Calculated properties

Compound  Symmetry  System  Theory  Remark  Result
HfS2  Fm-3m  -  LDA  -  volume 19.0 Å³ per atom
Sr2HfTiO6  P4/mmm  -  PBEsol  doubtful  hole mass (harmonic mean over directions) 1.210 m_e
WMo  Cmmm  +1.5% biaxial strain in the (010) plane  EAM (force field)  without LO-TO splitting  highest zone-center phonon frequency 254 cm⁻¹
HfSi₃C₂Ge₂  Pm, no. 6  -  PET-OMat-S (machine-learned potential)  -  bulk modulus 117 GPa
Pt2GeSi  Pmn21  -3% biaxial strain in the (001) plane  PET-MAD-S 1.6 (machine-learned potential)  -  volume 15.3 Å³ per atom
TiMn2Ir5B2  P4/mbm  -  PBE  -  largest spin moment on one atom 3.920 μB
Zn6S5Te  P3m1  -  PBEsol  -  computed smallest direct gap 0.157 eV
SrNi₅  P6/mmm, no. 191  fixed LaNi₅ cell  PBEsol  -  net magnetic moment 0.36 μB per atom